Task: estimate the PBEsol result for Mo10Si5P in C2.
Answer: density of states within about 0.4 eV of the Fermi energy 0.710 states/eV per atom

Q: What does TASK give for ThIrSi₃ in I4mm?
A: The density of states within about 0.2 eV of the Fermi energy is 0.319 states/eV per atom.

Q: What does r2SCAN give for a neutral Ga-site vacancy in VPtGa in I4mm (27-atom cell, μ_i = μ_i(pure element))?
A: The formation enthalpy is 1.25 eV.

Task: estimate the GAM result for a (010) thin film of Ti₃Ir₂NiIn₂Al (approximately 13 Å thick, indexed in the ordered unit cell, with Pb on the outermost In sites).
Answer: theoretical bandgap 0.00 eV

Task: estimate the r2SCAN+D3(BJ) result for LaCu₂Bi₂S₂O₄ in I4/mmm.
Answer: density of states within about 0.4 eV of the Fermi energy 0.357 states/eV per atom

Task: estimate the PBEsol result for Sr₆SnGeO₂ in Imm2.
Answer: enthalpy of formation -1.51 eV per atom

Q: What does r2SCAN give for ScHfN₂(110) in P4/mmm (film thickness 4.5 Å)?
A: The work function is 2.27 eV.

Q: What does SCAN+rVV10 give for the (10-10) surface of KCrS2 in P-3m1 (6.2 Å film) (remark: doubtful: it includes the strain energy of another functional's geometry)?
A: The specific surface energy is 0.68 J/m2.

Task: estimate the PBEsol result for Ga at the Al position (7-fold site) in SrCu₂Al₃ in Cmcm (substitution level 1/12).
Answer: density of states within about 0.4 eV of the Fermi energy 0.247 states/eV per atom

Task: estimate the rev-vdW-DF2 result for an ultrathin sheet of manganese disulfide (MnS₂) in P6₃mc (number of layers: 4).
Answer: total magnetic moment per atom 0.93 μB/atom

Q: What does PBEsol give for Zn at the Hf position in hafnium disilicide (HfSi₂) in C2/c (substitution level 1/10)?
A: The substitution energy is 3.89 eV.

Task: estimate the PBEsol result for ZnAlPS in R3m.
Answer: mean atomic volume 19.8 Å³/atom